DFT results

Q: What does HSE06 give for ordered Zr0.5Ti0.5B2(11-20) surface (P6/mmm, No. 191) (film 7.7 angstroms in thickness)?
A: The average DOS within approximately ±0.2 eV of the Fermi level is 0.275 states/eV per atom.

Task: estimate the r2SCAN result for the Zn_Ta⁰ defect in Cu2TaZn3 (P4/mmm, No. 123) (periodic cell with 24 atoms).
Answer: average DOS within approximately ±0.4 eV of the Fermi level 0.332 states/eV per atom

Q: What does rev-vdW-DF2 give for Ge substituting for Si in TaNiSi (R-3m) (1 in 8)?
A: The average DOS within approximately ±0.4 eV of the Fermi level is 0.549 states/eV per atom.

Task: estimate the HISS result for BaCoGa6 (P4/mmm, No. 123).
Answer: average DOS within approximately ±0.4 eV of the Fermi level 0.311 states/eV per atom, Hill shear modulus 42.89 GPa, Hill Young's modulus E_H 108.4 GPa, elastic tensor component C11 139.0 GPa, elastic tensor component C12 35.53 GPa and elastic tensor component C13 50.69 GPa

Task: estimate the HISS result for the S_Br defect (next to 3 Pb) in a sheet of Br6CaPb2 (1 out of 18).
Answer: IP 7.73 eV

Task: estimate the r2SCAN result for Pt2ScY(110) surface (Fm-3m, No. 225) (film 4.8 angstroms in thickness).
Answer: electron work function 3.09 eV

Task: estimate the PBEsol result for a (111)-oriented film of FeGa6Y2 (around 15 Å in thickness, indices relative to the ordered structure's axes).
Answer: cell parameter a 6.056 Å, average nearest-neighbor distance 2.538 Å and distance between the outermost atomic planes 12.91 Å

Q: What does HSE06 give for Al3Pt2 (P-3m1, No. 164)?
A: The average DOS within approximately ±0.4 eV of the Fermi level is 0.162 states/eV per atom.

Q: What does r2SCAN give for the (010) surface of Zr5TiZn6 (Cmmm) (13.8 Å film)?
A: The γ_surf is 1.83 J/m2.

Q: What does HSE12s give for In4ScY3(110) surface (P4/mmm, No. 123) (film 12.9 angstroms in thickness)?
A: The electron work function is 3.74 eV.

Q: What does PBEsol+DMFT give for the Ir_Rh defect in Mn3Rh2Se8 (C2/m, No. 12) (1 out of 4) (remark: not the ground state)?
A: The maximum PM-phase persistent d-shell moment is 4.413 μB and the largest instantaneous d-shell magnetic moment is 4.465 μB.

Q: What does HSE06+D3 give for Se2Te (C2/m, No. 12) (remark: doubtful: it relaxed to a cell whose proportions differ from the given one's by over 8%)?
A: The conduction-band effective mass is 0.24 m₀.

Task: estimate the PET-MAD-S 1.6 (machine-learned potential) result for AuBiPdSn(11-20) surface (P3m1, No. 156) (film 6.4 angstroms in thickness).
Answer: γ_surf 0.71 J/m2

Q: What does PBEsol give for RuTi3 (Fm-3m, No. 225)?
A: The lowest q = 0 optical phonon frequency ν_opt (minus sign if imaginary) is 171.7 cm⁻¹.

Q: What does LDA give for AuCu8Pd5 (Amm2, No. 38) (remark: doubtful: it includes the strain energy of another functional's geometry)?
A: The mixing enthalpy with respect to I4/mmm Au3Cu4 and I4/mmm Pd3Cu4 is -11.13 meV per atom.

Task: estimate the optB88-vdW result for the Bi_Te defect (next to 3 Cd and 1 Hg) in Cd5HgSe4Te2 (Cm, No. 8) (1 out of 6) (remark: doubtful: it includes the strain energy of another functional's geometry).
Answer: substitutional energy 1.57 eV

Q: What does PET-OMat-S (machine-learned potential) give for Sc6SbSe5 (C2/m) (remark: without LO-TO splitting)?
A: The highest optical phonon frequency at Γ is 251 cm⁻¹.

Task: estimate the PBEsol+D3(BJ) result for CaSn2Y (P4/mmm, No. 123).
Answer: E_f -0.82 eV atom⁻¹

Q: What does PBEsol give for a (010)-oriented film of Ir5Mn (around 11 Å in thickness)?
A: The average DOS within approximately ±0.2 eV of the Fermi level is 1.017 states/eV per atom, the electron spin polarization in an energy window around E_F is 14.54 % and the maximum site-projected spin moment is 2.140 μB.

Q: What does vdW-DF give for a nanosheet of Mo2NbSe4Te2 (Cm, No. 8) (1L nanosheet)?
A: The average DOS within approximately ±0.2 eV of the Fermi level is 0.524 states/eV per atom.

Task: estimate the HSE06 result for CoNi3(100) surface (Imm2, No. 44) (film 4.9 angstroms in thickness) (remark: doubtful: the run may have ended in a false, metastable or unconverged electronic or spin state).
Answer: electron work function 4.17 eV

Q: What does MACE-MPA-0+D3(BJ) (machine-learned potential) give for ordered InSe0.75S0.25 (Pm, No. 6)?
A: The cell volume per atom is 29.4 Å3/atom.

Task: estimate the PBEsol+DMFT result for Li2NiCuO4 (P2/m).
Answer: maximum PM-phase persistent d-shell moment 0.369 μB and largest instantaneous d-shell magnetic moment 1.211 μB

Q: What does PBEsol give for BiIn2IrO8(010) surface (Cmmm, No. 65) (film 6.9 angstroms in thickness) (remark: not the ground state)?
A: The γ_surf is 0.46 J/m2.

Task: estimate the MACE-MPA-0 (machine-learned potential) result for TiVCrMn (F-43m).
Answer: Hill shear modulus 72.01 GPa, Hill Young's modulus E_H 191.9 GPa, elastic tensor component C11 356.7 GPa, elastic tensor component C12 107.9 GPa, elastic tensor component C44 49.11 GPa and Voigt-Reuss-Hill Poisson ratio ν_VRH 0.332

Q: What does HSE06 give for the Ga_Ge defect in GeLa (Pnma, No. 62) (25% Ga doping)?
A: The average DOS within approximately ±0.4 eV of the Fermi level is 0.660 states/eV per atom.

Q: What does HSE06 give for AuInO4Ra2 (P4/mmm, No. 123)?
A: The calculated width of the largest electronic gap close to E_F is 2.612 eV and the calculated occupied-unoccupied gap is 2.612 eV.

Q: What does PBEsol give for Pb substituting for Li in MgLi3 (Pm-3m) (1 in 24) (remark: doubtful)?
A: The substitutional energy is -1.11 eV.

Task: estimate the BLYP result for the K_Pb⁰ defect in KPPb (P63mc, No. 186) (relative to the pure elements, supercell of 24 atoms) (remark: doubtful: it includes the strain energy of another functional's geometry).
Answer: defect formation enthalpy ΔH_f 1.32 eV

Task: estimate the HSE06 result for the V_Ga⁰ defect (3-fold site) in Ga6Sr (P4/mmm, No. 123) (periodic cell with 28 atoms).
Answer: average DOS within approximately ±0.4 eV of the Fermi level 0.245 states/eV per atom

Q: What does r2SCAN give for a neutral Si vacancy (site 3 of 7) in Sn5Si7 (Pmm2) (24-atom cell) (remark: doubtful)?
A: The net spin magnetisation per cell is 0.219 μB and the maximum site-projected spin moment is 0.028 μB.

Task: estimate the PBEsol result for Hg2InSe(110) surface (C2/m, No. 12) (film 7.8 angstroms in thickness).
Answer: average nearest-neighbor distance 2.785 Å, slab thickness d between the centres of the outermost atoms 7.459 Å and shortest interatomic distance 2.674 Å